{"compound": "Zr₂TiCo₃Cu₆", "space_group": "Cmmm", "method": "EAM (force field)", "remark": "doubtful: it relaxed to a cell whose proportions differ from the given one's by over 8%", "volume [A^3/atom]": 13.3}
{"compound": "Nb₂P₃", "space_group": "C2/m", "method": "r2SCAN", "volume [A^3/atom]": 17.8}